{"compound": "Al3P2As", "space_group": "P3m1", "method": "DFT-PBE", "reciprocal of the direction-averaged inverse hole effective mass [m₀]": 0.309, "G_Hill [GPa]": 44.57, "E_Hill [GPa]": 112.1, "c11 [GPa]": 145.0, "c12 [GPa]": 47.87}
{"compound": "ordered Ga₀.₂₅Al₀.₇₅N", "space_group": "Pm", "system": "applied [100]–[010] shear of +3.6%", "method": "DFT-r2SCAN", "reciprocal of the direction-averaged inverse hole effective mass [m₀]": 0.759, "strain energy [meV/atom]": 4.922, "shear component of the stress tensor [GPa]": 4.103}
{"compound": "calcium carbonate (CaCO₃)", "space_group": "Pnma", "system": "under biaxial strain of +1.6% in the (001) plane", "method": "DFT-PBEsol", "remark": "doubtful", "reciprocal of the direction-averaged inverse hole effective mass [m₀]": 2.632}
{"compound": "Sb₂Sn₂O₇", "space_group": "Fd3̄m", "method": "DFT-r2SCAN", "reciprocal of the direction-averaged inverse hole effective mass [m₀]": 2.568}
{"compound": "YSc2In2N5", "space_group": "Imm2", "method": "optB88-vdW", "remark": "doubtful", "reciprocal of the direction-averaged inverse hole effective mass [m₀]": 0.399}
{"compound": "ordered Cd₀.₂Zn₀.₈Se", "space_group": "I4̄m2", "method": "PBE+D3", "reciprocal of the direction-averaged inverse hole effective mass [m₀]": 0.203}
{"compound": "Cu₈O₂SeS", "space_group": "F4̄3m", "system": "under biaxial strain of -2% in the (001) plane", "method": "DFT-PBEsol", "reciprocal of the direction-averaged inverse hole effective mass [m₀]": 0.387, "strain energy [meV/atom]": 0.849, "average of the two in-plane principal stresses (tension taken as positive) [GPa]": -0.362}
{"compound": "Ba₂SrTi₃O₉", "space_group": "Cmmm", "system": "under biaxial strain of +1% in the (001) plane", "method": "DFT-r2SCAN", "remark": "doubtful", "reciprocal of the direction-averaged inverse hole effective mass [m₀]": 1.207}
{"compound": "H₂SeO₄", "space_group": "P2₁2₁2₁", "system": "uniaxial strain ∥ [010]: +1%, transverse dimensions constant", "method": "r2SCAN+D3(BJ)", "remark": "doubtful", "reciprocal of the direction-averaged inverse hole effective mass [m₀]": 4.637}
{"compound": "YGaN2", "space_group": "P-4m2", "method": "DFT-PBEsol", "reciprocal of the direction-averaged inverse hole effective mass [m₀]": 1.358, "G_Hill [GPa]": 32.60, "E_Hill [GPa]": 90.59, "c11 [GPa]": 224.8, "c12 [GPa]": 67.53}
{"compound": "Pb2ZrSnSe6", "space_group": "Cm", "system": "+2.25% shear strain between [100] and [010]", "method": "DFT-r2SCAN", "reciprocal of the direction-averaged inverse hole effective mass [m₀]": 1.130, "strain energy [meV/atom]": 0.576, "shear component of the stress tensor [GPa]": 0.239}
{"compound": "CaPbHfTiO₆", "space_group": "Pm", "system": "pressure: 6 GPa", "method": "DFT-PBEsol", "remark": "doubtful: the cells may differ in a second way, such as a distortion that only some of them made, so their differences needn't come from the stated change", "reciprocal of the direction-averaged inverse hole effective mass [m₀]": 0.849}
{"compound": "Ba₃ZrTi₂O₉", "space_group": "Pmm2", "system": "under biaxial strain of +2.4% in the (001) plane", "method": "DFT-r2SCAN", "remark": "doubtful", "reciprocal of the direction-averaged inverse hole effective mass [m₀]": 1.337}
{"compound": "In₂Ga₂SSe₃", "space_group": "P3m1", "method": "PBE+D3(BJ)", "reciprocal of the direction-averaged inverse hole effective mass [m₀]": 0.193, "G_Hill [GPa]": 16.55, "E_Hill [GPa]": 41.73, "c11 [GPa]": 77.62, "c12 [GPa]": 22.77}
{"compound": "Cs₄SnGeBr₁₂", "space_group": "R3̄m", "method": "DFT-PBEsol", "remark": "doubtful", "reciprocal of the direction-averaged inverse hole effective mass [m₀]": 1.240}
{"compound": "GeSiO4", "space_group": "F-43m", "method": "DFT-PBE", "remark": "doubtful", "reciprocal of the direction-averaged inverse hole effective mass [m₀]": 1.732}